Simulation summary

1. W4Mo3 (Fmmm), (001) plane strained biaxially by -0.5%: PBEsol distance from molybdenum to the furthest atom in its first coordination sphere 2.725 Å, lattice strain perpendicular to the (001) planes 0.427 %
2. ordered W0.5Mo0.5O3 (Pm), (001) plane strained biaxially by +2.4%: rev-vdW-DF2 distance from molybdenum to the furthest atom in its first coordination sphere 2.198 Å, lattice strain perpendicular to the (001) planes -3.335 %
3. MoO3 (Cmcm), (010) plane strained biaxially by +3%: rev-vdW-DF2 distance from molybdenum to the furthest atom in its first coordination sphere 1.678 Å, lattice strain perpendicular to the (010) planes -3.478 %
4. ordered Si0.25Ge1.75Mo (Pm), (001) plane strained biaxially by +4.5%: r²SCAN distance from molybdenum to the furthest atom in its first coordination sphere 2.832 Å, lattice strain perpendicular to the (001) planes -2.036 %
5. WMo3Te8 (Imm2), +0.5% uniaxial strain along [001]: rev-vdW-DF2 distance from molybdenum to the furthest atom in its first coordination sphere 2.738 Å, average lateral strain -0.106 %
6. W3MoS8 (Imm2), -1% biaxial strain in the (010) plane: PBE+D3(BJ) distance from molybdenum to the furthest atom in its first coordination sphere 2.400 Å, lattice strain perpendicular to the (010) planes 0.336 %
7. VMoGeSi3 (Amm2), at 4.5 GPa: r²SCAN distance from molybdenum to the furthest atom in its first coordination sphere 2.684 Å, ΔV/V0 -2.232 %
8. WMoSeTe3 (Pm), (001) plane strained biaxially by -1%: PBE+D3(BJ) distance from molybdenum to the furthest atom in its first coordination sphere 2.916 Å, lattice strain perpendicular to the (001) planes 1.765 %
9. TiMoSi2 (Pmm2): r²SCAN distance from molybdenum to the furthest atom in its first coordination sphere 3.119 Å
10. TaW2MoSe8 (Pmm2), -2% biaxial strain in the (010) plane: PBE+D3(BJ) distance from molybdenum to the furthest atom in its first coordination sphere 2.528 Å, lattice strain perpendicular to the (010) planes 0.778 %
11. TaMoCo3Ni3 (Pm), (001) plane strained biaxially by -2.25%: PBE distance from molybdenum to the furthest atom in its first coordination sphere 2.649 Å, lattice strain perpendicular to the (001) planes 1.901 %
12. TiMoCSn (Pmm2), at 1.5 GPa: PBEsol distance from molybdenum to the furthest atom in its first coordination sphere 1.963 Å, ΔV/V0 -1.593 %
13. ordered W0.75Mo0.25Te2 (Pmm2): rev-vdW-DF2 distance from molybdenum to the furthest atom in its first coordination sphere 2.734 Å
14. W5Mo2 (Fmmm), -3% biaxial strain in the (001) plane: PBE distance from molybdenum to the furthest atom in its first coordination sphere 2.771 Å, lattice strain perpendicular to the (001) planes 2.464 %
15. W3Mo2 (C2/m), +2% biaxial strain in the (010) plane: PBE distance from molybdenum to the furthest atom in its first coordination sphere 2.809 Å, lattice strain perpendicular to the (010) planes -1.697 %
16. W2MoSi6 (C222), -1.5% uniaxial strain along [100]: PBEsol distance from molybdenum to the furthest atom in its first coordination sphere 2.680 Å, average lateral strain 0.297 %
17. VMo4 (Fmmm), -4.5% uniaxial strain along [100]: PBE distance from molybdenum to the furthest atom in its first coordination sphere 3.199 Å, average lateral strain 1.268 %
18. Ti5MoN6 (C2/m), [001] axis strained uniaxially by -1.2%: r²SCAN distance from molybdenum to the furthest atom in its first coordination sphere 2.182 Å, average lateral strain 0.330 %
19. Mo3ReS8 (Imm2): r2SCAN+D3(BJ) distance from molybdenum to the furthest atom in its first coordination sphere 2.441 Å
20. TiMoCo (Ima2), +2.4% biaxial strain in the (100) plane: PBEsol distance from molybdenum to the furthest atom in its first coordination sphere 3.201 Å, lattice strain perpendicular to the (100) planes -2.028 %
21. HfZrMo2Si2 (Pmc21), (001) plane strained biaxially by +1.6%: r²SCAN distance from molybdenum to the furthest atom in its first coordination sphere 2.754 Å, lattice strain perpendicular to the (001) planes -1.260 %
22. Ta2NbMoSe8 (Imm2): PBE+D3(BJ) distance from molybdenum to the furthest atom in its first coordination sphere 2.551 Å
23. NbMo2WSe8 (Pmm2), -0.75% biaxial strain in the (010) plane: r2SCAN+D3(BJ) distance from molybdenum to the furthest atom in its first coordination sphere 2.534 Å, lattice strain perpendicular to the (010) planes 0.328 %
24. Ti3MoSi3Ge (Pmm2), (100) plane strained biaxially by +2.4%: r²SCAN distance from molybdenum to the furthest atom in its first coordination sphere 2.988 Å, lattice strain perpendicular to the (100) planes -2.260 %
25. TaMo (Cmmm), (100) plane strained biaxially by +1.5%: PBE distance from molybdenum to the furthest atom in its first coordination sphere 2.854 Å, lattice strain perpendicular to the (100) planes -1.254 %
26. WMoS2Se2 (Cm), (100) plane strained biaxially by -1%: PBE+D3(BJ) distance from molybdenum to the furthest atom in its first coordination sphere 2.522 Å, lattice strain perpendicular to the (100) planes 0.382 %
27. HfMoNi (Imma), (001) plane strained biaxially by -1%: PBEsol distance from molybdenum to the furthest atom in its first coordination sphere 2.574 Å, lattice strain perpendicular to the (001) planes 1.143 %
28. NbMoN2 (Imm2), +3% biaxial strain in the (001) plane: r²SCAN distance from molybdenum to the furthest atom in its first coordination sphere 2.265 Å, lattice strain perpendicular to the (001) planes -1.732 %
29. ZrMoS4 (P2/m), at 8 GPa: rev-vdW-DF2 distance from molybdenum to the furthest atom in its first coordination sphere 2.423 Å, ΔV/V0 -11.51 %
30. NbMo5 (Cmmm), (001) plane strained biaxially by +1%: PBEsol distance from molybdenum to the furthest atom in its first coordination sphere 3.204 Å, lattice strain perpendicular to the (001) planes -0.911 %
31. TaMoS4 (Pm), (001) plane strained biaxially by -2.4%: PBE+D3(BJ) distance from molybdenum to the furthest atom in its first coordination sphere 2.409 Å, lattice strain perpendicular to the (001) planes 0.830 %
32. MoW2O9 (Cmmm), [001] axis strained uniaxially by -1.5%: r²SCAN distance from molybdenum to the furthest atom in its first coordination sphere 1.900 Å, average lateral strain 0.114 %